Simulation summary

| Compound | Space group | Theory | Result |
|---|---|---|---|
| CaCePa₂O₈ | I-4m2, tetragonal | r²SCAN | field gradient Vzz (Ca) 0.25 ×10²¹ V/m²; field gradient's asymmetry (Ca) 0.00; quadrupole coupling size (Ca) 0.251 MHz; highest NQR line (Ca) 0.054 MHz; field gradient Vzz (Ce) 3.78 ×10²¹ V/m²; field gradient's asymmetry (Ce) 0.00 |
| C6H6CuN2O4 | C2/c | r2SCAN+rVV10 | field gradient Vzz (Cu) -14.5 ×10²¹ V/m²; field gradient's asymmetry (Cu) 0.15; quadrupole coupling size (Cu) 77.3 MHz; highest NQR line (Cu) 38.8 MHz; field gradient Vzz (N) -7.13 ×10²¹ V/m²; field gradient's asymmetry (N) 0.47 |
| CoPd₂Al₃ | P4/mmm, tetragonal | r²SCAN | field gradient Vzz (Pd) -0.33 ×10²¹ V/m²; field gradient's asymmetry (Pd) 0.00; quadrupole coupling size (Pd) 5.29 MHz; highest NQR line (Pd) 1.59 MHz |
| Sc₃Ru₂PdGa₃ | P-62m, hexagonal | r²SCAN | field gradient Vzz (Sc) 2.11 ×10²¹ V/m²; field gradient's asymmetry (Sc) 0.29; quadrupole coupling size (Sc) 11.2 MHz; highest NQR line (Sc) 2.38 MHz; field gradient Vzz (Ru) 5.80 ×10²¹ V/m²; field gradient's asymmetry (Ru) 0.00 |
| Ti₄N | Pm-3m, cubic | r²SCAN | field gradient Vzz (N) 0.00 ×10²¹ V/m² |
| CsK(OH)I | P2₁/m, monoclinic | r2SCAN+rVV10 | field gradient Vzz (H) 4.55 ×10²¹ V/m²; field gradient's asymmetry (H) 0.00; quadrupole coupling size (H) 0.314 MHz; highest NQR line (H) 0.236 MHz; field gradient Vzz (I) -5.56 ×10²¹ V/m²; field gradient's asymmetry (I) 0.10 |
| Rb₂La₂PaSe₆ | C2/m, monoclinic | r2SCAN+rVV10 | field gradient Vzz (Rb) -3.49 ×10²¹ V/m²; field gradient's asymmetry (Rb) 0.15; quadrupole coupling size (Rb) 11.3 MHz; highest NQR line (Rb) 5.65 MHz; field gradient Vzz (La) 5.62 ×10²¹ V/m²; field gradient's asymmetry (La) 0.06 |
| Rb₃ScPu₂Te₆ | C2/m, monoclinic | r2SCAN+rVV10 | field gradient Vzz (Sc) 0.21 ×10²¹ V/m²; field gradient's asymmetry (Sc) 0.03; quadrupole coupling size (Sc) 1.14 MHz; highest NQR line (Sc) 0.243 MHz |
| AmAgZnP₂ | P3m1, trigonal | r²SCAN | field gradient Vzz (Ag) 0.98 ×10²¹ V/m²; field gradient's asymmetry (Ag) 0.00; field gradient Vzz (Zn) -0.38 ×10²¹ V/m²; field gradient's asymmetry (Zn) 0.00; quadrupole coupling size (Zn) 1.13 MHz; highest NQR line (Zn) 0.338 MHz |
| KNa₇Pb₂O₇ | P2₁/c, monoclinic | r²SCAN | field gradient Vzz (K) -1.88 ×10²¹ V/m²; field gradient's asymmetry (K) 0.44; quadrupole coupling size (K) 2.75 MHz; highest NQR line (K) 1.42 MHz |
| GdRu₂ | P6₃/mmc, hexagonal | r²SCAN | field gradient Vzz (Gd) -1.30 ×10²¹ V/m²; field gradient's asymmetry (Gd) 0.00; quadrupole coupling size (Gd) 40.0 MHz; highest NQR line (Gd) 20.0 MHz |
| ScZn3 | P63/mmc | r²SCAN | field gradient Vzz (Sc) 1.35 ×10²¹ V/m²; field gradient's asymmetry (Sc) 0.00; quadrupole coupling size (Sc) 7.20 MHz; highest NQR line (Sc) 1.54 MHz; field gradient Vzz (Zn) 3.20 ×10²¹ V/m²; field gradient's asymmetry (Zn) 0.92 |
| Au3In2Sn2 | C2/m | r²SCAN | field gradient Vzz (In) 6.57 ×10²¹ V/m²; field gradient's asymmetry (In) 0.34; quadrupole coupling size (In) 123 MHz; highest NQR line (In) 20.3 MHz; field gradient Vzz (Sn) -12.9 ×10²¹ V/m²; field gradient's asymmetry (Sn) 0.79 |
| FeAsO | P2₁/c, monoclinic | r²SCAN | field gradient Vzz (O) 6.81 ×10²¹ V/m²; field gradient's asymmetry (O) 0.38; quadrupole coupling size (O) 4.22 MHz; highest NQR line (O) 1.23 MHz |
| Ti₂Pd₂Au₃ | C2/m, monoclinic | r²SCAN | field gradient Vzz (Ti) 0.45 ×10²¹ V/m²; field gradient's asymmetry (Ti) 0.92; quadrupole coupling size (Ti) 2.71 MHz; highest NQR line (Ti) 0.529 MHz; field gradient Vzz (Pd) -1.97 ×10²¹ V/m²; field gradient's asymmetry (Pd) 0.36 |
| ScAu₂Zn₂ | P2₁/m, monoclinic | r²SCAN | field gradient Vzz (Sc) -1.04 ×10²¹ V/m²; field gradient's asymmetry (Sc) 0.75; quadrupole coupling size (Sc) 5.54 MHz; highest NQR line (Sc) 1.12 MHz |
| LiBaSb | P6₃/mmc, hexagonal | r2SCAN+rVV10 | field gradient Vzz (Li) 0.27 ×10²¹ V/m²; field gradient's asymmetry (Li) 0.00; quadrupole coupling size (Li) 0.265 MHz; highest NQR line (Li) 0.132 MHz; field gradient Vzz (Ba) -2.24 ×10²¹ V/m²; field gradient's asymmetry (Ba) 0.00 |
| V₂RhIr₉ | P4/mmm, tetragonal | r²SCAN | field gradient Vzz (V) -0.47 ×10²¹ V/m²; field gradient's asymmetry (V) 0.00; quadrupole coupling size (V) 0.589 MHz; highest NQR line (V) 0.126 MHz |
| C13H11N3O | P-1 | r2SCAN+rVV10 | field gradient Vzz (O) -12.7 ×10²¹ V/m²; field gradient's asymmetry (O) 0.75; quadrupole coupling size (O) 7.83 MHz; highest NQR line (O) 2.16 MHz |
| K6H4S | Cmcm | r2SCAN+rVV10 | field gradient Vzz (S) -4.08 ×10²¹ V/m²; field gradient's asymmetry (S) 0.11; quadrupole coupling size (S) 6.85 MHz; highest NQR line (S) 3.43 MHz |
| La₂GdMg₃Ir₂Pd | Amm2, orthorhombic | r²SCAN | field gradient Vzz (La) 3.20 ×10²¹ V/m²; field gradient's asymmetry (La) 0.44; quadrupole coupling size (La) 15.9 MHz; highest NQR line (La) 3.34 MHz; field gradient Vzz (Gd) -7.03 ×10²¹ V/m²; field gradient's asymmetry (Gd) 0.96 |
| Rb₃KHg₂F₉ | P-3m1, trigonal | r²SCAN | field gradient Vzz (K) -1.49 ×10²¹ V/m²; field gradient's asymmetry (K) 0.00; quadrupole coupling size (K) 2.17 MHz; highest NQR line (K) 1.09 MHz |
| YMg₂Pd₄Zn | R-3m, rhombohedral | r²SCAN | field gradient Vzz (Y) -1.08 ×10²¹ V/m²; field gradient's asymmetry (Y) 0.00; field gradient Vzz (Mg) 0.87 ×10²¹ V/m²; field gradient's asymmetry (Mg) 0.00; quadrupole coupling size (Mg) 4.20 MHz; highest NQR line (Mg) 1.26 MHz |
| ScIrAu₂ | P4/mmm, tetragonal | r²SCAN | field gradient Vzz (Sc) 2.20 ×10²¹ V/m²; field gradient's asymmetry (Sc) 0.00; quadrupole coupling size (Sc) 11.7 MHz; highest NQR line (Sc) 2.51 MHz |